r2SCAN+rVV10 predicts that a 2D sheet of ZrNBr (180°-twisted bilayer, Br-on-N stacking) has a CBM depth below vacuum of 4.7 eV.
r2SCAN+rVV10 gives a 2D sheet of SnBiSbTe4 (180°-twisted bilayer, Te-on-Bi stacking) (remark: doubtful) a CBM depth below vacuum of 4.5 eV.
DFT (LDA) gives a sheet of GaTe (two layers, turned 180°, Te over Ga) a CBM depth below vacuum of 4.4 eV.
DFT-r2SCAN gives a 2D sheet of PbBr2 (two stacked monolayers, same orientation, bromine above deeper-lying bromine) a CBM depth below vacuum of 4.2 eV.
rev-vdW-DF2 predicts that a 2D sheet of SnSb2Te4 (bilayer, parallel stacking, Te over Sb) has a CBM depth below vacuum of 4.5 eV.
vdW-DF2 predicts that a 2D sheet of InGaSSe (bilayer, parallel stacking, S above a hollow site) (remark: doubtful) has a CBM depth below vacuum of 4.4 eV.
r2SCAN+rVV10 gives a sheet of BiSbSeTe2 (two layers, turned 180°, Te over Sb) (remark: doubtful) a CBM depth below vacuum of 4.4 eV.
HSE06@PBE gives a 2D sheet of ZrSSe (180°-twisted bilayer, S-on-Zr stacking) (remark: doubtful) a CBM depth below vacuum of 4.8 eV.
rev-vdW-DF2 gives a 2D sheet of WO2 (bilayer, parallel stacking, O above a hollow site) a CBM depth below vacuum of 5.3 eV.
RPBE+D3 predicts that a 2D sheet of Bi2Te3 has a CBM depth below vacuum of 4.2 eV.
optB88-vdW predicts that a 2D sheet of WS2 has a CBM depth below vacuum of 4.0 eV.
PBE+D3(BJ) predicts that a 2D sheet of ordered GaSe0.5S0.5 (180°-twisted bilayer, S-on-Ga stacking) (remark: doubtful) has a CBM depth below vacuum of 3.7 eV.